{"compound": "In3PSb2", "space_group": "P3m1", "system": "Mg substituting for In (next to 1 P and 3 Sb), 1 in 12", "method": "PBE", "density of states N(E) averaged over approximately E_F ± 0.4 eV [states/eV per atom]": 0.159}
{"compound": "NbWS2Se2", "space_group": "P-6m2", "system": "vanadium on the Nb site, 1 in 4", "method": "PBE+D3(BJ)", "density of states N(E) averaged over approximately E_F ± 0.4 eV [states/eV per atom]": 0.360, "spin polarization near the Fermi level [%]": -4.32, "total magnetization of the cell [Bohr magnetons]": 2.07, "largest local magnetic moment (spin contribution) [Bohr magnetons]": 0.886}
{"compound": "Ta3Nb2CrN6", "space_group": "P3", "method": "r²SCAN", "density of states N(E) averaged over approximately E_F ± 0.4 eV [states/eV per atom]": 0.268, "spin polarization near the Fermi level [%]": 67.35}
{"compound": "HfZrAl", "space_group": "Ima2", "method": "PBE", "density of states N(E) averaged over approximately E_F ± 0.4 eV [states/eV per atom]": 0.981}
{"compound": "MoSiC2", "space_group": "P3m1", "system": "neutral Si vacancy (VSi) (site 1 of 2), 32-atom cell", "method": "PBEsol", "density of states N(E) averaged over approximately E_F ± 0.4 eV [states/eV per atom]": 0.419}
{"compound": "tetratantalum hafnium pentacarbide", "space_group": "C2/m", "system": "neutral Ta vacancy (VTa) (site 2 of 2), 30-atom cell", "method": "PBE", "density of states N(E) averaged over approximately E_F ± 0.4 eV [states/eV per atom]": 0.249}
{"compound": "VTaC2", "space_group": "P4/mmm", "system": "N on the C site (N_{C}) (next to 4 Ta and 2 V), 1 in 16", "method": "PBEsol", "density of states N(E) averaged over approximately E_F ± 0.4 eV [states/eV per atom]": 0.493}
{"compound": "ordered Mo0.75W0.25Si2", "space_group": "Immm", "method": "PBE", "density of states N(E) averaged over approximately E_F ± 0.4 eV [states/eV per atom]": 0.130}
{"compound": "GeSi4C4Sn", "space_group": "Cm", "method": "PBE+D3(BJ)", "density of states N(E) averaged over approximately E_F ± 0.4 eV [states/eV per atom]": 0.129}
{"compound": "gamma′-Fe3PdN", "method": "r²SCAN", "density of states N(E) averaged over approximately E_F ± 0.4 eV [states/eV per atom]": 0.649, "spin polarization near the Fermi level [%]": -76.90, "largest local magnetic moment (spin contribution) [Bohr magnetons]": 2.826}
{"compound": "TiSi", "space_group": "Cmmm", "system": "under +0.8% of biaxial strain in the (010) plane", "method": "PBEsol", "density of states N(E) averaged over approximately E_F ± 0.4 eV [states/eV per atom]": 0.596}
{"compound": "CrNbSe4", "space_group": "Pmn21", "method": "PBE", "density of states N(E) averaged over approximately E_F ± 0.4 eV [states/eV per atom]": 0.390, "spin polarization near the Fermi level [%]": 7.67, "largest local magnetic moment (spin contribution) [Bohr magnetons]": 2.933}
{"compound": "Cr5P4I4", "space_group": "P3m1", "method": "r²SCAN", "density of states N(E) averaged over approximately E_F ± 0.4 eV [states/eV per atom]": 0.257, "spin polarization near the Fermi level [%]": 60.46, "largest local magnetic moment (spin contribution) [Bohr magnetons]": 2.756}
{"compound": "ordered TiCl1.5I1.5", "space_group": "Pm", "method": "PBE+D3(BJ)", "density of states N(E) averaged over approximately E_F ± 0.4 eV [states/eV per atom]": 0.518, "largest local magnetic moment (spin contribution) [Bohr magnetons]": 0.100}
{"compound": "Ru3IrO8", "space_group": "Pmmm", "system": "N substituting for O (site 2 of 4), 12.5% N", "method": "PBE", "density of states N(E) averaged over approximately E_F ± 0.4 eV [states/eV per atom]": 0.599}
{"compound": "ordered Sn0.125Si0.375Ge0.5", "space_group": "P3m1", "method": "LDA", "density of states N(E) averaged over approximately E_F ± 0.4 eV [states/eV per atom]": 0.080}
{"compound": "ordered Hf0.5Zr0.5SeTe", "space_group": "P2/m", "method": "LDA+SOC", "density of states N(E) averaged over approximately E_F ± 0.4 eV [states/eV per atom]": 0.276}
{"compound": "In2NAs", "space_group": "R3m", "system": "Sn on the In site (SnIn) (3-fold site), 7.14% Sn", "method": "PBEsol", "density of states N(E) averaged over approximately E_F ± 0.4 eV [states/eV per atom]": 0.207}
{"compound": "nickel monosilicide", "space_group": "Pmmn", "system": "neutral Si on the Ni site (SiNi), 32-atom cell", "method": "PBEsol", "density of states N(E) averaged over approximately E_F ± 0.4 eV [states/eV per atom]": 0.362}
{"compound": "Ga3AsSb2", "space_group": "P3m1", "system": "N on the As site (NAs), 1 in 4", "method": "PBE", "density of states N(E) averaged over approximately E_F ± 0.4 eV [states/eV per atom]": 0.137}
{"compound": "ZrTaCN", "space_group": "P3m1", "method": "PBE", "density of states N(E) averaged over approximately E_F ± 0.4 eV [states/eV per atom]": 0.227}
{"compound": "Al4Hf3C6", "space_group": "R-3m", "system": "neutral O interstitial, 52-atom cell", "method": "PBEsol", "density of states N(E) averaged over approximately E_F ± 0.4 eV [states/eV per atom]": 0.140}
{"compound": "ordered Ba0.5Sr1.5CuO3", "space_group": "C2", "method": "WC", "density of states N(E) averaged over approximately E_F ± 0.4 eV [states/eV per atom]": 0.134}
{"compound": "TaW2ReSe8", "space_group": "Pmm2", "system": "Cr on the W site (CrW) (site 1 of 2), 1 in 4", "method": "PBE", "density of states N(E) averaged over approximately E_F ± 0.4 eV [states/eV per atom]": 0.362, "spin polarization near the Fermi level [%]": -9.81, "total magnetization of the cell [Bohr magnetons]": 1.238, "largest local magnetic moment (spin contribution) [Bohr magnetons]": 1.132}
{"compound": "TaWSSe3", "space_group": "P3m1", "method": "r²SCAN", "remark": "doubtful: the average over energy may be far from the value at the Fermi level itself, and can even change the other way", "density of states N(E) averaged over approximately E_F ± 0.4 eV [states/eV per atom]": 0.342}
{"compound": "2H-gold", "system": "substitutional Pt atom (PtAu), 1 in 36", "method": "r²SCAN+rVV10", "density of states N(E) averaged over approximately E_F ± 0.4 eV [states/eV per atom]": 0.261}
{"compound": "LiMg2", "space_group": "P-3m1", "method": "r²SCAN+D3(BJ)", "density of states N(E) averaged over approximately E_F ± 0.4 eV [states/eV per atom]": 0.403}
{"compound": "ZrRuV", "space_group": "P-62m", "method": "vdW-DF-C09", "density of states N(E) averaged over approximately E_F ± 0.4 eV [states/eV per atom]": 1.032}
{"compound": "Ta2Nb2CN3", "space_group": "P3m1", "system": "Bi on the Nb site (BiNb) (next to 6 N), 12.5% Bi", "method": "vdW-DF", "density of states N(E) averaged over approximately E_F ± 0.4 eV [states/eV per atom]": 0.381}
{"compound": "HfTa3O8", "space_group": "I4/mmm", "method": "PBEsol", "remark": "doubtful", "density of states N(E) averaged over approximately E_F ± 0.4 eV [states/eV per atom]": 0.811}
{"compound": "B2 MgY", "space_group": "Pm-3m", "system": "Ag substituting for Y, 1 in 16", "method": "LDA", "density of states N(E) averaged over approximately E_F ± 0.4 eV [states/eV per atom]": 1.023}
{"compound": "TaWMo2", "space_group": "P2/m", "method": "PBEsol", "density of states N(E) averaged over approximately E_F ± 0.4 eV [states/eV per atom]": 0.458, "Voigt–Reuss–Hill shear modulus [GPa]": 123.1, "E_VRH [GPa]": 321.4, "Hill-averaged Poisson ratio": 0.305}